Computed values

Calculations on the aqueous equilibrium [Ge(OH)6]²⁻ + C4H6O6 ⇌ [Ge(C4H3O6)(OH)3]²⁻ + 3 H2O (ligand, in any protonation state: L-tartrate) with PBE0-D3(BJ)/SMD//B3LYP-D4 with 12 explicit outer waters (remark: not checked against measurements, and ωB97M-V/SMD's mean absolute error on binding constants is 1.8 log units) yield a decadic logarithm of Keq at 25 °C of 19.2.

With ωB97M-V/C-PCM//B3LYP-D4 with no outer waters, we obtain for the formation of [Ge(C₆H₄O₂)₂(H₂O)₂] and H₂O from [Ge(C₆H₄O₂)(OH)₂(H₂O)] and C₆H₆O₂ in aqueous solution (ligand, in any protonation state: catecholate) (remark: not checked against measurements, and ωB97M-V/SMD's mean absolute error on binding constants is 8.1 log units) a decadic logarithm of Keq at 25 °C of -2.0.